DFT results

AsNi2GaO6 (space group R3) by CAM-B3LYP -> theoretical band gap 6.26 eV
WRu5Al4 (space group No. 123) by HSE -> theoretical band gap 0.00 eV
Nb2TiSiC4 (space group No. 156) by r2SCAN+SOC -> theoretical band gap 0.00 eV
3R-Lu2CCl2, -2% uniaxial strain along [1-100] by HSE06+D3(BJ) -> theoretical band gap 1.58 eV